crystal	space group	case	method	remark	theoretical biaxial strength at the first true-stress peak [GPa]	nominal equibiaxial strain at the stress maximum [%]	theoretical strength as a fraction of the biaxial elastic modulus
carborundum	F-43m, #216	in biaxial tension in (110), equal strains in the plane, free along its normal	r2SCAN	not checked against measurements	46.5	18	0.079